DFT results

ZrBr in R-3m, (0001) surface, slab: large / r2SCAN+D4 / energy of adsorption of OOH using the density functional chosen for this attempt: 5.21 eV